Simulation summary

six-coordinate site of α-AlF$_3$(01$\bar{1}$2), ligand transfer F* + SOCl2 → Cl* + SOFCl, which hands Cl to a top Al atom (originally bonded to 6 F), 1.92 nm² supercell
functional: RPBE//r²SCAN+rVV10
remark: r2SCAN+rVV10 missed its lab check on barriers; a lower path may exist; the saddle may be that of another motion
activation barrier (from the adsorbed state): 1.02 eV
transition-state energy (relative to the separated reactants): 0.61 eV
reverse barrier (from the adsorbed products): 0.26 eV
overall barrier (largest rise from any state to a later one, desorption included): 1.02 eV

the aqueous cleavage of the Si-O bond of Si(CH3)2-O in the ring Si(CH3)2O(SiH2O)2 (a cluster model of a low-k organosilicate) by HF with H3O⁺, 3 further explicit waters, etchant at 1 mol/L, its parts already together, direct path with no adduct
functional: ωB97M-V/SMD//B3LYP-D4
remark: this method missed its lab check
Gibbs energy barrier at 25 °C (largest rise from the reactants or any minimum reached first): 83.9 kJ/mol
log10 of the Eyring rate per bond in s⁻¹ (25 °C, 1 mol/L of preassociated etchant): -1.9

reaction SiH$_3$N(CH$_3$)$_2$* → SiH$_2$N(CH$_3$)$_2$* + H* on Si-terminated NiSi$_2$(111) precovered with 7.8 CO per nm², supercell area of 1.15 nm²
functional: harmonic transition-state theory on r²SCAN+rVV10//rev-vdW-DF2
remark: the same calculation in rev-vdW-DF2 missed its lab check on clean surfaces' barriers; the layer has a lower arrangement that the search missed; the layer is metastable; any barrier to entering the layer is left out; may be too fast, as any rise to the separated fragments isn't counted
log10 of the reaction probability per collision from the gas (300 °C, if the layer doesn't block it): -6.5

SiH$_3$SiHSiH$_3$ on CoSi$_2$(111), Si-terminated, precovered with iPr-amd (1.3 nm⁻²), 1.49 nm² cell, iPr-amd: N,N'-diisopropylacetamidinate
functional: rev-vdW-DF2
remark: an adsorbed state may be short-lived
shortest bond from adsorbate Si to surface Co: 2.33 Å
shortest bond from adsorbate Si to surface Si: 2.78 Å
longest Si-H bond length within the adsorbate: 1.51 Å
Si-Si bond length within the adsorbate: 2.38 Å

cubic Y$_2$O$_3$, nearest-neighbor Zr$_{\mathrm{Y}}$–V$_{\mathrm{O}}$ pair, charge -1, on the Y site with 6 O at 2.25 to 2.33 Å, atom: Zr with 5 O at 2.09 to 2.39 Å, part of the defect
functional: HSE06 ΔSCF on r²SCAN geometries
remark: such values missed their lab check, which had only other elements; the ground state's spin is unsure
core-level Zr 3d binding-energy shift (relative to Zr on Y's site at charge +1): -2.72 eV

interstitial H near the HfO$_2$/Si(001) interface, 6.9 Å into the amorphous HfO2 from interface 2, the lower (001) face of Si against HfO2, bonded to 1 O at charge +1, bonded to 2 Hf at charge -1
functional: HSE06
remark: one site in one model; one charge is only metastable; this method missed its lab check
transition level below conduction band of amorphous HfO2 (+1/-1): 1.67 eV

Zn in place of Si near the interface of amorphous SiO$_2$ atop amorphous InGaZnO$_4$ in model 2, z = 1.9 Å into a-SiO$_2$ (z = 0 at interface 2), bonding neighbors: 4 O
functional: HISS
remark: one site in one model; a metastable level in HSE06; includes a wider rearrangement of the stack; involves a charge at which the stack's own anions bond to each other; the same calculation in HSE06 missed its lab check
transition level above valence band of amorphous InGaZnO4 (0/-1): 2.50 eV

cubic BAs (F-43m), Si on As's site next to interstitial H, charge 0, Cs symmetry
functional: RPBE at r²SCAN's lattice
bond length H-B (at the defect, 64-site cell, one k-point): 1.220 Å
bond length Si-H (at the defect, 64-site cell, one k-point): 1.596 Å

diffusion of the pair of substitutional Cl and a vacancy on Al sites along the (112)[1-10] symmetric tilt grain boundary in θ-CuAl2
functional: PBEsol
remark: not checked against measurements; a path might leave an antisite behind; a lower path may exist
migration barrier (along [1-10]): 1.55 eV
migration barrier (along [11-1]): 1.42 eV
migration barrier in the easiest direction minus the bulk's: 0.27 eV
migration barrier in the easiest direction minus the bulk's, plus the segregation energy: -0.82 eV

first transition state encountered when aqueous F⁻ breaks the Ti-O bond of Ti(OH)$_2$F-OTi(OH)$_3$ (a cluster representing TiO$_2$), 3 further explicit waters, etchant at 1 mol/L, a path on which the metal first binds the new group; at this point: Ti-F forms
functional: ωB97M-V/SMD//B3LYP-D4
Ti-O Wiberg bond order (bond to the leaving group): 1.15
Ti-F Wiberg bond order (forming bond): 0.07

an O vacancy with added 2 H near the interface of Al2O3 on GaN(0001), 1.1 Å into the amorphous Al2O3 from interface 1, the Ga face, (0001), of GaN against Al2O3
functional: HISS
remark: one site in one model; includes a wider rearrangement of the stack; a lower structure may be missing; not checked against measurements
binding energy (positive if bound) relative to 2 free H atoms (charge +2 before and after): 4.96 eV
binding energy (positive if bound) relative to 2 free H atoms (Fermi level at mid-gap of GaN): 4.96 eV

bare tetragonal SrTiO3(001), SrO-ended, ordered monolayer of the sulfonic acid C12H26O3S (R-SO3H → RSO3* + H*, R = dodecyl, H* on a surface anion), 2.2 molecules per nm², 2 per cell
functional: BEEF-vdW on rev-vdW-DF2 geometries
remark: this kind of calculation missed its lab check; such changes were mostly too negative
change in work function on coating (the step in the vacuum level, with no band bending): 0.96 eV

reaction of RhClI$_2$ with HI to form RhI$_3$ and HCl in the gas phase
functional: ωB97X-D3(BJ)
remark: a ground state's spin is unsure
reaction entropy at 298 K and 1 bar: -16.4 J/(mol K)
zero-point contribution to the reaction enthalpy: 2.4 kJ/mol

gaseous Zr(NMe2)3(O2CH), name: tris(dimethylamido)(formato)zirconium
functional: binary-encounter-Bethe (BEB) theory on Hartree-Fock orbitals with an ωB97M-V threshold
remark: not checked against measurements
peak total electron-impact ionization cross section: 31.4 Å²
electron energy at the peak of the ionization cross section: 80 eV

interstitial O near the interface of SiO2 on 4H-SiC(1-100), 1.8 Å into the 4H-SiC from interface 2, bonded to 1 C + 1 Si at charge +2, bonded to 3 Si at charge -2
functional: HISS
remark: one site in one model; shallow levels aren't counted; includes a wider rearrangement of the stack; the defect moves or rebonds away from this site
stable charge across the gap of 4H-SiC: 0.00 e

diamond cubic Si (No. 227), nearest-neighbor Zn$_{\mathrm{Si}}$–Co$_{\mathrm{i}}$ pair, charge -1, spin 1, about C3v symmetry, nucleus: Zn with 4 Si at 2.30 to 2.43 Å and 1 Co at 2.40 Å, part of the defect, 2.4 Å from the atom with the most spin
functional: r²SCAN on HSE06 geometries
quadrupole coupling eQVzz/h of ⁶⁷Zn: -25.5 MHz
net spin on the atom (in its Voronoi cell): 0.075 electrons

cubic C (No. 227), nearest-neighbor Al$_{\mathrm{C}}$–Mg$_{\mathrm{C}}$ pair, lowest formation energy configuration for each q
functional: HSE06
transition level above valence band (0/-1): 1.50 eV
pressure coefficient of the transition level's height above the valence band (0/-1): 2 meV/GPa
pressure coefficient of the transition level's depth below the conduction band (0/-1): 4 meV/GPa

dimerized Ge(100) (2×1) with a monolayer of H, one on each dimer atom, O atom (in HO3; bonded to H and O) of reacted O3 (turned into HO3 (with H from the slab, on Ge)), coverage = 0.78/nm2
functional: r²SCAN on r²SCAN+rVV10 geometries
remark: other products may be lower; less sure, as electrons probably drifted into a level that the hole pulls down
Bader charge of O (with the core hole, counting its charge): -0.41 e
adsorbate's gain of Bader electrons with the core hole (which overstates the charge transfer): 0.34

isolated Ag adatom on Ir(110)
functional: transition-state theory on RPBE with PBEsol's prefactor
remark: the same calculation in r2SCAN+rVV10 missed its lab check on barriers; the prefactor is assumed, and may be tenfold off
rate per path of exchange with a surface atom (25 °C): 3.5e-10 s⁻¹
rate per path of exchange with a surface atom (100 °C): 8.3e-06 s⁻¹
rate per path of exchange with a surface atom (250 °C): 0.81 s⁻¹
rate per path of exchange with a surface atom (400 °C): 470 s⁻¹

initially bare TiN(100), after 5.6 exchanges per nm² of N for O, one impact of a neutral 25 eV Ar atom, 0° (normal) incidence, 1.02 Å from O at the surface top and 1.35 Å from Ti 0.2 Å below the top, 0 K, depth below the topmost host atom, negative for positions above it
functional: r²SCAN molecular dynamics
remark: one trajectory, not a mean
kinetic energy of the slab (at 1.2 fs): 0.00 eV
kinetic energy of the slab (at 7.1 fs): 0.00 eV
kinetic energy of the slab (at 13 fs): 0.00 eV
kinetic energy of the slab (at 18.9 fs): 0.05 eV
kinetic energy of the slab (at 26.3 fs): 1.77 eV
kinetic energy of the slab (at 31.9 fs): 6.20 eV

quartz-type GeO$_2$, nearest-neighbor F$_{\mathrm{O}}$–H$_{\mathrm{i}}$ pair, charge 0, C1 symmetry, local vibrational mode: the 2nd highest of 3, mainly a stretch of Ge-F, in a phonon gap
functional: r2SCAN
share of the mode's kinetic energy (on the defect's F): 0.67
share of the mode's kinetic energy (on a Ge 1.74 Å from the defect's F): 0.18
share of the mode's kinetic energy (on the defect's H): 0.08
angle of the motion from the c axis (for the defect's F): 57 degrees

gas-phase dissociative electron attachment e⁻ + PtCl2(tmeda) → PtCl2⁻ + tmeda, tmeda: tetramethylethylenediamine
functional: r²SCAN-D4//ωB97X-D3(BJ)
remark: not checked against measurements
thermochemical threshold energy at 0 K: -0.13 eV

monoclinic ZrO$_2$, Rh$_{\mathrm{Zr}}$ defect, charge +2, spin 3/2, about C1 symmetry, nucleus: O with 3 Zr at 2.18 to 2.25 Å and 1 O at 2.49 Å, 2.87 Å from the atom with the most spin
functional: HSE06
remark: a lower, rearranged state exists
principal ¹⁷O hyperfine value (smallest in size): 23.9 MHz
principal ¹⁷O hyperfine value (middle in size): 25.0 MHz
principal ¹⁷O hyperfine value (largest in size): -97.4 MHz
core-polarization part of the isotropic ¹⁷O hyperfine coupling: 35.0 MHz

hexagonal wurtzite AlN with a cation-site Ti fraction of 2.08% and an anion-site C fraction of 2.08%, σ = 0, Al$_{47}$TiCN$_{47}$ SQS (one configuration), homogeneous P reversal, wurtzite → h-BN-like → inverted wurtzite
functional: PBEsol
remark: the same calculation in r2SCAN+rVV10 missed its lab check; real films switch at far lower fields
intrinsic coercive field from the path's steepest slope (forward): 25.9 MV/cm
intrinsic coercive field from the path's steepest slope (backward): 24.9 MV/cm

zinc-blende InP (F-43m), Cu on In's site, net spin 1 μB at charge -1 and 0 μB at charge -2
functional: HISS
remark: such values missed their lab check
emission width at 0 K (electron capture at charge -1): 0.13 eV
emission width at 0 K (hole capture at charge -2): 0.12 eV

RuSi (Pm-3m), Nb on Si's site
functional: r2SCAN
remark: not checked against measurements; may not be converged with the cell's size
solution energy (against bulk Nb and bulk Si): 0.92 eV

α-cristobalite SiO2(101) with 4.9 single silanols per nm², C atom (in C9H22N3, which has no bond to the surface; bonded to 3 H and C; one of 4 alike) of reacted N,N'-diisopropyl-N'',N''-dimethylguanidine (turned into C9H22N3 (with H from the slab, with no bond to the surface)), coverage 0.61 per nm²
functional: HSE06 ΔSCF on r²SCAN+rVV10 geometries
remark: not checked against measurements; other products may be lower
core-level C 1s binding-energy shift (relative to C bonded to 3 H and C in gaseous Hguan, a mean over 4 such atoms): 0.65 eV

amorphous In-Ga-Zn oxide (In:Ga:Zn = 1:2:1), Ga atom (with a share of the trapped electrons; neighbours O at 1.87, 1.90 and 1.98 Å; nearest metal In at 2.66 Å; 1.6 Å from the defect) at an O vacancy (charge 0; the missing O was bonded to 1 In and 2 Ga; nearest metals Ga at 1.6 Å, In at 1.9 Å, Ga at 2.4 Å, Zn at 2.8 Å and In at 3.6 Å)
functional: r2SCAN
remark: such values missed their lab check; a learned potential made the glass
quadrupole coupling C_Q of ⁷¹Ga: 21.7 MHz
field-gradient asymmetry η: 0.72

cubic Mo (No. 229), decohesion at a (100) layer of tantalum atoms substituting for molybdenum, tantalum sheet concentration 2.52/nm², equivalent to 1 in every 4 primitive planar cells, neutral supercell, split at an interlayer distance of 1.58 Å
functional: RPBE on rescaled r²SCAN geometries
remark: not checked against measurements; may be of another magnetic state
relaxed work of separation (both faces together): 6.06 J/m²

hexagonal TaN (No. 189), P$_{\mathrm{i}}$ defect, P pushes one N aside and takes its lattice position, PH$_3$/H$_2$ atmosphere at 1 bar of each gas, barring compound formation
functional: r2SCAN
remark: not checked against measurements; the small cell strains the interstitial, raising its energy
log10 of the solubility in P atoms per host atom (100 °C): -63.8
log10 of the solubility in P atoms per host atom (400 °C): -35.1
log10 of the solubility in P atoms per host atom (800 °C): -21.7

reaction Rh(C2H4)2(acac)* → Rh(C2H4)2* + acac* on Rh(111) precovered with 5.1 C2H5 per nm², 1.57 nm² cell, acac: acetylacetonate
functional: rev-vdW-DF2
remark: this method missed its lab check on clean surfaces' barriers; DFT didn't follow the whole path; it binds differently on the clean surface
energy of the transition state less that on the clean surface, both relative to the gas: 4.02 eV

SiClF$_3$* → SiF$_3$* + Cl* elementary reaction on Si-terminated ZrSi$_2$ ((021) facet, axes c < a < b)
functional: r²SCAN+rVV10//rev-vdW-DF2
remark: the same calculation in rev-vdW-DF2 missed its lab check; DFT didn't follow the whole path
activation barrier from the adsorbed reactant: 0.64 eV
energy of the transition state relative to the gas-phase reactant: 0.36 eV